DFT results

ZnAu3Y3Mg2 [Amm2], (0 1 0) surface, film thickness 19.5 Å
functional: r2SCAN+SOC
work function: 3.38 eV

WMo2O6 [P42/mnm], (100) surface, 9.8 Å film
functional: r2SCAN meta-GGA
work function: 6.15 eV

Ga2Pd3Mg3 [Cmcm], (0 0 1) surface, film thickness 13.1 Å
functional: HSE03
work function: 4.32 eV

Fe3B4 [Immm], (010) surface, 7.4 Å film
functional: r2SCAN meta-GGA
remark: doubtful
work function: 5.26 eV

Zn4La [Cmcm], (1 1 0) surface, film thickness 15.9 Å
functional: HISS
work function: 3.55 eV

PdRh2La2 [Immm], (1 0 0) surface, film thickness 4.6 Å
functional: DFT (PBEsol)
work function: 3.15 eV

Si2Te, two-dimensional structure
functional: optB86b-vdW
work function: 4.14 eV

ordered MoSe1.5Te0.5, I_Se (site 2 of 3) in a sheet, on 1 of 18 sublattice sites
functional: r2SCAN meta-GGA
remark: doubtful
work function: 4.28 eV

VNi5 [Cmmm], (100) surface, 3.5 Å film
functional: r2SCAN+rVV10
work function: 4.96 eV

BiGaPt2Hf2 [I-42d], (1 1 0) surface, film thickness 6.7 Å
functional: DFT-LDA
work function: 4.46 eV

Ti6CBi2 [I4/mmm], (1 0 1) surface, film thickness 19.4 Å
functional: WC
work function: 3.59 eV

Al5Rh4Nb [P4/mmm], (1 1 0) surface, film thickness 8.3 Å
functional: DFT (PBEsol)
work function: 4.75 eV

Au2Ba3Ge4 [C2/m], (1 1 0) surface, film thickness 8.3 Å
functional: r2SCAN+SOC
work function: 3.04 eV

InAgTi [C2/m], (0 0 1) surface, film thickness 9.6 Å
functional: r2SCAN meta-GGA
remark: doubtful: a label or description may not fit the structure that was computed
work function: 4.38 eV

hexagonal Laves phase Ir2Mg, (10-10) surface, film thickness 4.5 Å
functional: DFT (PBEsol)
work function: 4.30 eV

Ti4GaSn [P-6m2], (11-20) surface, 4.6 Å film
functional: TM
work function: 4.28 eV

CuAuNi2 [I-4m2], (1 0 0) surface, film thickness 7.3 Å
functional: r2SCAN meta-GGA
remark: doubtful
work function: 4.83 eV

TaHf2Se6, neutral Ta_Hf in a sheet, 36-atom supercell
functional: r2SCAN meta-GGA
work function: 5.13 eV

MgTiZn2, (110) film, about 9 Å thick, with Cd for the outermost Mg
functional: HISS
work function: 4.58 eV

PtAu4Ag [Cmc21], (010) surface, 22.1 Å film
functional: DFT (PBEsol)
remark: doubtful: the cells may differ in a second way, such as a distortion that only some of them made, so their differences needn't come from the stated change
work function: 5.07 eV

GaRuMg, slab model of the (100) surface, film thickness ~10 Å, plane indexed on the ordered lattice, Al replacing the outermost Ga atoms
functional: N12
work function: 4.00 eV

MoZrN [P4/nmm], (1 0 0) surface, film thickness 4.8 Å
functional: DFT-LDA
work function: 3.81 eV

VMoC2, slab model of the (10-10) surface, approximately 10 Å thick
functional: HISS
work function: 4.69 eV

Cr2La3N6 [I4/mmm], (1 0 1) surface, film thickness 3.7 Å
functional: HSE06 hybrid DFT
remark: doubtful
work function: 3.39 eV

Pt2Nb [Immm], (1 1 0) surface, film thickness 6.8 Å
functional: HSE06 hybrid DFT
work function: 4.77 eV

Ag3Cu7 [P4mm], (110) surface, 7.7 Å film
functional: BEEF-vdW
work function: 4.60 eV

RuTaSi [Pnma], (0 1 0) surface, film thickness 3.8 Å
functional: HSE06 hybrid DFT
work function: 4.66 eV

Pt3Co [Pm-3m], (1 1 1) surface, film thickness 6.6 Å
functional: SCAN+rVV10
work function: 5.50 eV

Ga5Au2, slab model of the (001) surface, film thickness ~10 Å, plane indexed on the ordered lattice, Hg replacing the outermost Au atoms
functional: DFT (PBEsol)
work function: 4.21 eV

Cu5Pt4 [I4/mmm], (1 0 0) surface, film thickness 15.8 Å
functional: r2SCAN meta-GGA
work function: 4.80 eV

AgW7 [Cmmm], (0 1 0) surface, film thickness 11.1 Å
functional: vdW-DF3-opt1
work function: 4.94 eV

LaNi2In [R-3m], (10-10) surface, 7.7 Å film
functional: BLYP
work function: 2.31 eV